Calculated properties

NiAl (CsCl structure) Σ3 (111)[1-10] STGB containing Co substituted for Al, 7.04 solute atoms per nm² by LDA + Landauer transport (remark: the same calculation in r2SCAN missed its lab check on pure metals' clean boundaries; the functionals differ widely on the added resistance; what a magnetic solute adds depends strongly on the functional; may not be converged) → Δγ$_{GB}$ (specific resistance change from the clean GB) 0.82 fΩ m², specific resistance 1.50 fΩ m², mean electron reflectivity 61.9 %, area-normalized Landauer conductance 0.4132 ×10¹⁵ S/m²
Ag at the Σ7 (21-30)[0001] STGB of Ru (hcp), substituting for Ru, 3.28 solute atoms per nm² by LAK + Landauer transport (remark: the same calculation in r2SCAN missed its lab check on pure metals' clean boundaries; may not be converged) → Δγ$_{GB}$ (specific resistance change from the clean GB) 0.235 fΩ m², specific resistance 0.814 fΩ m², mean electron reflectivity 54.4 %, area-normalized Landauer conductance 0.6685 ×10¹⁵ S/m²
Sc at the Σ5 (210)[001] symmetric tilt grain boundary in fcc Ir, substituting for Ir, 3.03 solute atoms per nm² by LAK + Landauer transport (remark: the same calculation in r2SCAN missed its lab check on pure metals' clean boundaries; may not be converged) → Δγ$_{GB}$ (specific resistance change from the clean GB) 0.179 fΩ m², specific resistance 0.664 fΩ m², mean electron reflectivity 57.3 %, area-normalized Landauer conductance 0.8624 ×10¹⁵ S/m²
B-decorated Σ9 (221)[1-10] symmetric tilt grain boundary in fcc Cu, interstitial, 5.21 solute atoms per nm² by PBEsol + Landauer transport (remark: the same calculation in r2SCAN missed its lab check on pure metals' clean boundaries; may not be converged) → Δγ$_{GB}$ (specific resistance change from the clean GB) 0.061 fΩ m², specific resistance 0.308 fΩ m², mean electron reflectivity 26.0 %, area-normalized Landauer conductance 0.8441 ×10¹⁵ S/m²